{"compound": "ZnAlON", "space_group": "Pmc21", "method": "a photodiode's simulation (drift-diffusion, with HSE06's gap and AMSET on r2SCAN's bands)", "remark": "for evenly absorbed light, since the calculation absorbs none", "photodetector bandwidth [GHz]": 2.91, "saturation photocurrent per unit area [A/cm²]": 424.6}
{"compound": "Fe2Ni5Ga", "space_group": "Fmmm", "method": "r²SCAN", "magnetic moment per atom [Bohr magnetons per atom]": 1.0}
{"compound": "AlB2-type ZrB2", "system": "(11-22)-oriented surface", "method": "r²SCAN", "specific surface energy [J/m²]": 3.1}
{"compound": "Zn3TeSe2", "space_group": "Cc", "method": "HSE06, with r2SCAN's spin-orbit correction", "calculated bandgap of the photodiode absorber [eV]": 1.97}
{"compound": "Heusler Ni2NbGa", "space_group": "Fm-3m", "system": "temperature: 1600", "method": "PET-MAD, by classical dynamics at 300 K", "αL(300 K) from MD with a universal MLIP [ppm/°C]": 13.3}
{"compound": "TlSe-type In0.5Ga0.5Te", "space_group": "I4/mcm", "method": "r2SCAN+rVV10", "bulk elastic modulus [GPa]": 25}
{"compound": "Ag5Al3", "space_group": "C2/m", "system": "(100) surface", "method": "r²SCAN", "workfunction [eV]": 4.3}
{"compound": "AgHg2InSe4", "space_group": "Cm", "method": "r2SCAN+rVV10", "bulk elastic modulus [GPa]": 45}
{"compound": "cubic double perovskite Pb2MgWO6", "system": "(210)-oriented surface", "method": "r²SCAN", "ionisation energy [eV]": 6.6}
{"compound": "CsCu3TiSe4", "space_group": "P21/m", "method": "HSE", "calculated lowest direct bandgap [eV]": 2.44}
{"compound": "ordered Sc3Te0.5Se1.5", "space_group": "P21/m", "method": "GGA-PBEsol", "volume per atom [A^3/atom]": 22}
{"compound": "HfGe", "space_group": "Cmcm", "system": "(111)-oriented surface", "method": "r²SCAN", "specific surface energy [J/m²]": 1.1}
{"compound": "In3SbSe2", "space_group": "I4/mmm", "method": "r2SCAN+rVV10", "G-modulus [GPa]": 29, "Young's modulus E [GPa]": 75}
{"compound": "ThCr2B6", "space_group": "Immm", "method": "r²SCAN", "calculated band gap Eg [eV]": 0.0}
{"compound": "Y12Cu5Bi", "space_group": "Immm", "method": "r²SCAN", "theoretical density [g cm⁻³]": 5.60, "ΔE vs. competing phases [meV/atom]": 22, "cohesive energy [eV atom⁻¹]": 4.21, "Fermi-level density of states [per eV per atom]": 0.83}
{"compound": "Ag2HgGeTe2Se2", "space_group": "C2", "method": "r2SCAN+rVV10", "G-modulus [GPa]": 13, "Young's modulus E [GPa]": 33}
{"compound": "SrTi2O5", "space_group": "Pnma", "system": "(100)-oriented surface", "method": "r²SCAN", "specific surface energy [J/m²]": 0.8}
{"compound": "LiInSn2Se6", "space_group": "Cc", "system": "(11-1)-oriented surface", "method": "r²SCAN", "remark": "perhaps lowered by a distortion", "specific surface energy [J/m²]": 0.3}
{"compound": "KTbTe4", "space_group": "P4/nbm", "method": "HSE", "enthalpy of formation [eV atom⁻¹]": -1.1}
{"compound": "Mn3Pd7", "space_group": "C2/m", "system": "(10-1)-oriented surface", "method": "r²SCAN", "workfunction [eV]": 4.4}
{"compound": "La2SiO5", "space_group": "P21/c", "system": "gap: own, wavelength: 589, thickness: 500", "method": "r2SCAN with independent particles and r2SCAN0's gap, at 589 nm", "sub-direct-gap refractive index n(589 nm)": 1.821, "double refraction at 589 nm (if that is longer than the direct-gap wavelength)": 0.027}
{"compound": "Ca4Al6O13", "space_group": "I-43m", "method": "r²SCAN", "enthalpy of formation [eV atom⁻¹]": -3.3}
{"compound": "Cs4O", "space_group": "I41/amd", "system": "(112) surface", "method": "r2SCAN+rVV10", "workfunction [eV]": 1.9}
{"compound": "cubic YbF2", "method": "r²SCAN", "volume per atom [A^3/atom]": 14}
{"compound": "Sn4SbTe3", "space_group": "I4/mmm", "method": "r2SCAN+rVV10", "G-modulus [GPa]": 24, "Young's modulus E [GPa]": 62}
{"compound": "Li2SiS3", "space_group": "Cc", "method": "r2SCAN+rVV10", "theoretical density [g cm⁻³]": 1.99, "ΔE vs. competing phases [meV/atom]": -13, "cohesive energy [eV atom⁻¹]": 4.09, "measured": "Li2SiS3 (equilibrium orthorhombic, Cmc21): density = 1.97 g/cm³ (calculated from lattice parameters)"}
{"compound": "CaH2P2O7", "space_group": "C2/c", "method": "r2SCAN+rVV10", "magnetic moment per atom [Bohr magnetons per atom]": 0.0}
{"compound": "L10 AgSbTe2", "method": "r2SCAN+rVV10", "magnetic moment per atom [Bohr magnetons per atom]": 0.0}
{"compound": "RbGe", "space_group": "I41/acd", "method": "strained cells' stresses (r2SCAN)", "longitudinal modulus CL as entered in AMSET [GPa]": 29}
{"compound": "LiSr3In", "space_group": "Cmcm", "method": "r2SCAN+rVV10", "G-modulus [GPa]": 14, "Young's modulus E [GPa]": 33}
{"compound": "NaP4N7", "space_group": "C2/c", "system": "temperature: 300", "method": "HSE", "lattice thermal conductivity along the most conductive direction at 300 K from the Boltzmann transport equation with HSE06 [W/(m K)]": 28.78, "isotropic average of κl at 300 K in the absence of isotopic disorder (HSE06 Boltzmann transport calculation) [W/(m K)]": 18.73, "HSE06-BTE ratio of four-phonon to total scattering for heat-conducting modes at T = 300 K [%]": 10.1, "mean free path above which phonons carry half of the heat at 300 K (Boltzmann transport, HSE06) [nm]": 82.0, "aa component of the lattice thermal conductivity tensor at 300 K (phonon Boltzmann equation, DFT-HSE06) [W/(m K)]": 12.12, "b-axis lattice thermal conductivity at 300 K (HSE06, phonon BTE) [W/(m K)]": 16.49}
{"compound": "ordered SrSe0.75S0.25", "space_group": "Pm-3m", "method": "G0W0 with spin-orbit coupling", "calculated band gap Eg [eV]": 4.0}